* (10-10) 180° domain wall in wurtzite Ga0.630Sc0.370N, IDB* boundary (zigzag), random-alloy model with 216 sites, one configuration only: PBEsol on r²SCAN+rVV10 geometries (remark: not checked against measurements) E_DW 177 mJ/m², mean domain-wall motion barrier (rigid planar wall, one step) 284 mJ/m²
* 180° (100) wall between ferroelectric domains of Pca21 orthorhombic HfO2, tetragonal pattern, in-register polar layers, +2% biaxial strain perpendicular to the polar axis: r²SCAN+rVV10 (remark: not checked against measurements) E_DW 219.3 mJ/m², energy barrier for collective wall migration by one step (O remains in its cation tetrahedron) 127.6 mJ/m², change of P across the DW, with O remaining inside its cation tetrahedron 93.4 μC cm⁻², dilatation normal to the domain wall 6 pm
* (31-40) 180° domain wall in wurtzite AlN, IDB*, kink density 1 per 3.5 cells, wall displacement via kink migration, ε_xx = ε_yy = -1% with z along the polar axis: LDA on r²SCAN+rVV10 geometries (remark: not checked against measurements) E_DW 312 mJ/m², ΔE‡ for a one-step displacement of the whole domain wall, per wall area 158.6 mJ/m²
* (10-10) 180° domain wall in wurtzite Al0.500Sc0.250Ga0.250N, IDB* boundary (zigzag), random-alloy model with 216 sites, one configuration only: PBEsol on r²SCAN+rVV10 geometries (remark: not checked against measurements) E_DW 194 mJ/m², mean domain-wall motion barrier (rigid planar wall, one step) 354 mJ/m²
* the 180° domain wall on (11-20) in R3c LiNb0.750Ta0.250O3, the Y wall, one random arrangement of 220 sites: HSE06 on r²SCAN+rVV10 geometries (remark: not checked against measurements) E_DW 150 mJ/m², mean domain-wall motion barrier (rigid planar wall, one step) 33 mJ/m²
* (10-10) 180° domain wall in wurtzite Ga0.583Y0.417N, IDB* boundary (zigzag), random-alloy model with 216 sites, one configuration only: LDA on r²SCAN+rVV10 geometries (remark: not checked against measurements; the walls aren't all flat) E_DW 150 mJ/m², mean domain-wall motion barrier (rigid planar wall, one step) 213 mJ/m²
* the 180° domain wall on (11-20) in wurtzite Al0.583Mg0.208Zr0.208N, the armchair inversion boundary, one random arrangement of 240 sites: LDA on r²SCAN+rVV10 geometries (remark: not checked against measurements) E_DW 215 mJ/m², mean domain-wall motion barrier (rigid planar wall, one step) 147 mJ/m²
* (21-30) 180° domain wall in wurtzite ZnS, IDB*, kink density 1 per 2.5 cells, wall displacement via kink migration, ε_xx = ε_yy = -2% with z along the polar axis: LDA on r²SCAN+rVV10 geometries (remark: not checked against measurements) E_DW 238.8 mJ/m², ΔE‡ for a one-step displacement of the whole domain wall, per wall area 115.2 mJ/m²
* (21-30) 180° domain wall in wurtzite MgS, stepped IDB* (a kink each 2½ cells), propagating through movement of those kinks: r²SCAN+rVV10 (remark: not checked against measurements) E_DW 103.9 mJ/m², ΔE‡ for a one-step displacement of the whole domain wall, per wall area 68.4 mJ/m², field needed to eliminate the energy barrier to moving the whole wall at 0 K 19 MV/cm, ΔP across the domain wall 109.3 μC cm⁻²
* (11-20) 180° domain wall in wurtzite Al0.833Lu0.167N, armchair inversion domain boundary, single random configuration of 240 sites: HSE06 on r²SCAN+rVV10 geometries (remark: not checked against measurements) E_DW 256 mJ/m²
* 180° (110) wall between ferroelectric domains of Pca21 orthorhombic Hf0.75Zr0.25O2, with the tetragonal pattern kept and the polar layers shifted by half a cell, cations ordered with one Zr in each 12-atom cell: LDA on r²SCAN+rVV10 geometries (remark: not checked against measurements; the cell's two walls differ) E_DW 443.4 mJ/m², energy barrier for collective wall migration by one step (O remains in its cation tetrahedron) 36.7 mJ/m²
* 180° (11-20) wall in R3c-structured Li0.841Na0.159NbO3, the Y wall, one random arrangement of 220 sites: r²SCAN on r²SCAN+rVV10 geometries (remark: not checked against measurements) E_DW 167 mJ/m², mean domain-wall motion barrier (rigid planar wall, one step) 31 mJ/m²
* 180° (010) wall between ferroelectric domains of Pca21 orthorhombic ZrO2, with the tetragonal pattern reversed and the polar layers in register, which is locally Pbca, strained across the polar axis by 0% along a and +1.5% along b: r²SCAN+rVV10 (remark: not checked against measurements) E_DW -7.2 mJ/m², energy barrier for collective wall migration by one step (O remains in its cation tetrahedron) 483.1 mJ/m², field needed for barrier-free propagation of the wall as a whole at T = 0 K (oxygen stays in the same cation tetrahedron) 28 MV/cm, change of P across the DW, with O remaining inside its cation tetrahedron 102.3 μC cm⁻², dilatation normal to the domain wall -3 pm
* 180° ferroelectric domain wall on (110) in tetragonal BaTiO3, at -0.5% biaxial strain perpendicular to the polar axis: HSE06 on r²SCAN+rVV10 geometries (remark: not checked against measurements; the cell's two walls may interact) E_DW 8.1 mJ/m²
* (21-30) 180° domain wall in wurtzite Al0.667Y0.333N, IDB* structure, kink-kink separation 2.5 cells, kink-mediated wall motion using the existing kinks, one random occupation of 216 sites: r²SCAN+rVV10 (remark: not checked against measurements) E_DW 219 mJ/m²
* 180° (100) wall between ferroelectric domains of Pca21 orthorhombic Hf0.5Zr0.5O2, with the tetragonal pattern kept and the polar layers in register, cations ordered in planes that alternate along c, at +2% biaxial strain across the polar axis: r2SCAN (remark: not checked against measurements) E_DW 170.4 mJ/m², energy barrier for collective wall migration by one step (O remains in its cation tetrahedron) 94.3 mJ/m², change of P across the DW, with O remaining inside its cation tetrahedron 86.3 μC cm⁻²
* (11-20) 180° domain wall in wurtzite Al0.333Ga0.667N, armchair inversion domain boundary, single random configuration of 240 sites: r²SCAN+rVV10 (remark: not checked against measurements) E_DW 368 mJ/m², mean domain-wall motion barrier (rigid planar wall, one step) 343 mJ/m²
* (10-10) 180° domain wall in wurtzite Al0.917Ga0.083N, IDB* boundary (zigzag), random-alloy model with 216 sites, one configuration only: r²SCAN+rVV10 (remark: not checked against measurements) E_DW 263 mJ/m², mean domain-wall motion barrier (rigid planar wall, one step) 557 mJ/m²
* 180° (10-10) wall in R3c-structured LiNbO3, X wall, +3% biaxial strain in the (0001) plane: PBEsol (remark: not checked against measurements) E_DW 152 mJ/m², ΔE‡ for a one-step displacement of the whole domain wall, per wall area 15.3 mJ/m², ΔP across the domain wall 151.5 μC cm⁻²
* (21-30) 180° domain wall in wurtzite BN, IDB*, kink density 1 per 2.5 cells, wall displacement via kink migration, ε_xx = ε_yy = +4% with z along the polar axis: r2SCAN (remark: not checked against measurements) E_DW 757.4 mJ/m², ΔE‡ for a one-step displacement of the whole domain wall, per wall area 610.4 mJ/m², ΔP across the domain wall 402.9 μC cm⁻²
* (10-10) 180° domain wall in wurtzite InN, zigzag-type domain wall, IDB* configuration, strained biaxially by +2% transverse to the polar axis: HSE06 on r²SCAN+rVV10 geometries (remark: not checked against measurements) E_DW 180.1 mJ/m², ΔE‡ for a one-step displacement of the whole domain wall, per wall area 290.9 mJ/m²
* (10-10) 180° domain wall in wurtzite GaN, zigzag inversion domain wall, IDB* model: LDA on r²SCAN+rVV10 geometries (remark: not checked against measurements) E_DW 348.8 mJ/m², ΔE‡ for a one-step displacement of the whole domain wall, per wall area 566.7 mJ/m²
* (11-20) 180° domain wall in wurtzite CuI, armchair IDB: r2SCAN (remark: not checked against measurements) E_DW 33.8 mJ/m², ΔE‡ for a one-step displacement of the whole domain wall, per wall area 71.1 mJ/m², ΔP across the domain wall 52.3 μC cm⁻²
* (21-30) 180° domain wall in wurtzite Al0.954B0.046N, IDB* structure, kink-kink separation 2.5 cells, kink-mediated wall motion using the existing kinks, one random occupation of 216 sites: PBEsol on r²SCAN+rVV10 geometries (remark: not checked against measurements) E_DW 259 mJ/m²